Simulation summary

crystal & symmetry & system & functional & lowest zone-center optical phonon frequency (negative if imaginary) [cm⁻¹] \\
\hline
Rh$_{3}$Co$_{4}$Ni intermetallic & Pmm2 & - & SevenNet-0 (machine-learned potential) & 64.03 \\
WNi2Si2 & I4/mmm & - & SevenNet-l3i5 (machine-learned potential) & -70.84 \\
SnPb$_{4}$S$_{2}$Te$_{3}$ & I4mm & - & PET-OMAD-S (machine-learned potential) & -67.21 \\
MoPt$_{5}$ intermetallic & P$\bar{6}$2m & - & EAM (force field) & 58.80 \\
strontium platinum gallium silicide (SrPtGa$_{2}$Si) & I4mm & - & PET-MAD-S 1.6 (machine-learned potential) & 103.9 \\
Ga7N6Sb & R3m & - & SevenNet-0 (machine-learned potential) & 22.69 \\
C8H5ClN4 & P-1 & at 3 GPa & rVV10 & 38.78 \\
ScHfMn4 & P4/mmm & - & PET-OMat-S (machine-learned potential) & 86.79 \\